Computed values

| Formula | Symmetry | System | Functional | Formation energy [eV/atom] |
|---|---|---|---|---|
| Ti36CS36 | P-6m2 | no spin | r2SCAN | -1.5 |
| Ag₁₆Al₇B₈O₃₂Sb | I4̄ | - | HSE06 | -1.6 |